Simulation summary

r²SCAN run on monoclinic Pd₃Au₈ intermetallic (C2/m) finished: formation energy = -0.10 eV/atom
r²SCAN run on tetragonal cesium platinum oxide (Cs₃PtO₄) (I4/mmm) finished: formation energy = -1.12 eV/atom
LDA run on CuPt-ordered GaP₀.₅As₀.₅ finished: formation energy = -0.34 eV/atom
HSE06 run on hexagonal Na₃Ba₃SbBi₂ (P-62m) finished: formation energy = -0.94 eV/atom
OFR2 run on orthorhombic Cs₂AgAuCl₄F₂ (Fmmm) (remark: doubtful: it includes the strain energy of another functional's geometry) finished: formation energy = -1.39 eV/atom
vdW-DF-C09 run on monoclinic TiPt₂Zn₂ intermetallic (C2/m) (remark: doubtful: it includes the strain energy of another functional's geometry) finished: formation energy = -0.66 eV/atom
r²SCAN run on trigonal Rh₇Ni₂ intermetallic (P-31m) finished: formation energy = 0.04 eV/atom
r²SCAN run on cubic francium iron fluoride (Fr₃FeF₆) (Fm-3m) finished: formation energy = -2.85 eV/atom
mBEEF run on monoclinic tantalum molybdenum arsenide (TaMoAs₄) (P2/m) (remark: doubtful: it includes the strain energy of another functional's geometry) finished: formation energy = -0.37 eV/atom
r²SCAN+rVV10 run on orthorhombic CaHOF (Pmn2₁) finished: formation energy = -2.87 eV/atom
PET-OMat-S (machine-learned potential) run on tetragonal strontium zinc antimonide (SrZnSb₂) (I4/mmm) finished: formation energy = -0.55 eV/atom
r²SCAN run on orthorhombic MoNi₅ intermetallic (Cmmm) finished: formation energy = 0.01 eV/atom
mBEEF run on tetragonal platinum telluride (Pt₈Te) (I4/mmm) (remark: doubtful: it includes the strain energy of another functional's geometry) finished: formation energy = 0.02 eV/atom
rev-vdW-DF2 run on tetragonal Fe₃Pt₂Pd intermetallic (P4/mmm) (remark: doubtful: it includes the strain energy of another functional's geometry) finished: formation energy = -0.14 eV/atom
RPA@r²SCAN run on orthorhombic cobalt monoboride (CoB) (Pnma) finished: formation energy = -0.24 eV/atom
HSE06 run on tetragonal scandium titanium phosphide (ScTiP) (P4/nmm) (remark: doubtful: it includes the strain energy of another functional's geometry) finished: formation energy = -1.26 eV/atom
PBEsol run on Sn6Se3S2 (C2/m) finished: formation energy = -0.34 eV/atom
OFR2 run on orthorhombic MoSeTe (Pnnm), 2D form, 1-layer slab (remark: doubtful: it includes the strain energy of another functional's geometry) finished: formation energy = -0.48 eV/atom
PET-OMat-S (machine-learned potential) run on monoclinic SnPt₃S₂Se₆ (Pm), 2D form, 1-layer slab (remark: doubtful: it includes the strain energy of another functional's geometry) finished: formation energy = -0.37 eV/atom
optB86b-vdW run on tetragonal SrZrPt₂ intermetallic (P4/mmm) (remark: doubtful: it includes the strain energy of another functional's geometry) finished: formation energy = -0.94 eV/atom
HSE06 run on SrRh2As2 (P21/c) (remark: doubtful: it includes the strain energy of another functional's geometry) finished: formation energy = -0.98 eV/atom
HSE06 run on orthorhombic Nb₄Mo₂Si₃Ge (Amm2) finished: formation energy = -0.58 eV/atom
SevenNet-0 (machine-learned potential) run on tetragonal rhodium palladium silicide (Rh₂PdSi₂) (P4/mbm) finished: formation energy = -0.76 eV/atom
HSE06 run on orthorhombic V₃Ru₅ intermetallic (Pbam) (remark: doubtful: it includes the strain energy of another functional's geometry) finished: formation energy = -0.40 eV/atom
MS1 run on monoclinic La₂AgGa₁₀ intermetallic (C2/m) (remark: doubtful: it includes the strain energy of another functional's geometry) finished: formation energy = -0.46 eV/atom
HSE06 run on Ni2AlGe3 (C2221) finished: formation energy = -0.32 eV/atom
PBEsol run on orthorhombic Co₄Ni₃ intermetallic (Immm) finished: formation energy = 0.00 eV/atom
PET-OMAD-S (machine-learned potential) run on tetragonal Sc₂Pd₂Ag intermetallic (P4/mbm) finished: formation energy = -0.71 eV/atom
BEEF-vdW run on cubic barium calcium iron oxide (Ba₂CaFeO₆) (Fm-3m) (remark: doubtful: it includes the strain energy of another functional's geometry) finished: formation energy = -2.22 eV/atom
HSE06 run on orthorhombic magnesium tin oxide (MgSnO₂) (Pmm2) (remark: doubtful: it includes the strain energy of another functional's geometry) finished: formation energy = -1.83 eV/atom
MACE-MPA-0 (machine-learned potential) run on monoclinic manganese rhodium chloride (MnRhCl₆) (C2), 2D form, 1-layer slab (remark: doubtful: it includes the strain energy of another functional's geometry) finished: formation energy = -0.91 eV/atom
LDA run on orthorhombic Mg₂CdY₃PtCu₂ (Amm2) (remark: doubtful: it includes the strain energy of another functional's geometry) finished: formation energy = -0.44 eV/atom